Calculated properties

When MoO2F* → MoOF* + O* on Mo(110) is calculated with harmonic transition-state theory on r²SCAN+rVV10//rev-vdW-DF2 (remark: the same calculation in rev-vdW-DF2 missed its lab check on barriers), the log10 k_fwd (s⁻¹) at 200 °C is 10.3, the log10 k_fwd (s⁻¹) at 300 °C is 10.7, the log10 k_fwd (s⁻¹) at 400 °C is 11.0 and the log10 of the backward rate constant in site⁻¹ s⁻¹ at 300 °C and unit coverages is 7.2.

We ran harmonic transition-state theory on r²SCAN+rVV10//rev-vdW-DF2 on the reaction RuH(PF3)3* → RuH(PF3)2* + PF3* on Ru(0001) (remark: the same calculation in rev-vdW-DF2 missed its lab check on barriers; an earlier saddle may be higher) and found that its log10 k_fwd (s⁻¹) at 200 °C is 8.7, its log10 k_fwd (s⁻¹) at 300 °C is 9.3 and its log10 k_fwd (s⁻¹) at 400 °C is 9.8.